N monomer on bare MgO(100)
functional: r2SCAN+rVV10
nearest-neighbor O distance at the lowest-energy site: 1.47 Å
h_ad at the global-minimum site (zero at the clean surface's outermost atom): 1.17 Å
Bader charge q in the most favorable site: -0.67 e
size of the adatom's Hirshfeld spin moment at its lowest-energy binding site: 0.73 Bohr magnetons

one Sb atom adsorbed on O-covered TiN(111) (1 ML O at the positions of the next N plane)
functional: r2SCAN+rVV10
remark: an idealized termination
shortest distance to an O atom at the transition state of the lowest-barrier hop: 2.03 Å
saddle-point height over the outermost atom of the clean surface, lowest-energy hopping path: 1.56 Å
Bader charge at the saddle point of the lowest-barrier hop: 1.62 e
magnitude of the adatom's Hirshfeld spin moment at the transition state of the lowest-barrier hop: 0.40 Bohr magnetons